Al3Ga2TlAs6 (P3m1) | r2SCAN (remark: without LO-TO splitting) | ω_max(Γ) 378 cm^-1
PtSnHfSe6 (Cm), with the lattice vectors of TiSnPtSe6 | r2SCAN+D3(BJ) | mean nearest-neighbour (NN) spacing 2.572 Å | Hf-site bond length averaged over the 6 nearest neighbours 2.660 Å
Ti2LaGe4 (I4/mmm) | PET-OMat-S (machine-learned potential) | softest optical mode frequency at q = 0 (negative if unstable) 55.69 cm^-1
zincblende MgSe, +3% equibiaxial strain in (001) | PBEsol (remark: without LO-TO splitting) | ω_max(Γ) 268 cm^-1
AgZrPO5 (C2/c) | SevenNet-l3i5 (machine-learned potential) (remark: without LO-TO splitting) | ω_max(Γ) 1022 cm^-1
MgSrBaTeO6 (Cm) | SevenNet-0 (machine-learned potential) (remark: without LO-TO splitting) | ω_max(Γ) 717 cm^-1
cubic GaN | B3LYP | calculated band gap E_g 3.2 eV [experiment: band gap = 3.28 eV (zincblende, 0 K)]
Zn2MgSe2Te (P3m1) | HSE06 | calculated lowest direct bandgap 1.449 eV
TaTiCrRu (P4mm) | LDA | net magnetization 0.0 μB per atom
Pd2AuIn4 (C2/m), +3% shear strain between [010] and [001] | PBEsol | mean nearest-neighbour (NN) spacing 2.710 Å | minimum distance from Au to its nearest neighbors 2.761 Å | longest Au–neighbour distance in the first coordination sphere 2.888 Å
orthorhombic PtSi (Pnma) | PBEsol (remark: without LO-TO splitting) | ω_max(Γ) 405 cm^-1
SrLaAuS3 (Cmcm) | HSE06 (remark: without LO-TO splitting) | ω_max(Γ) 286 cm^-1
YNi4Ge (Cmmm) | r2SCAN | average DOS within approximately ±0.2 eV of the Fermi level 0.632 states/eV per atom
TiZrTe4 (C2/m) | rVV10 (remark: without LO-TO splitting) | ω_max(Γ) 228 cm^-1
IrCeSi3 (I4mm) | r2SCAN | average DOS within approximately ±0.2 eV of the Fermi level 0.468 states/eV per atom | spin polarization around the Fermi energy 35.58 %
Cd4BeS5 (I-4m2) | PBEsol | softest optical mode frequency at q = 0 (negative if unstable) 40.66 cm^-1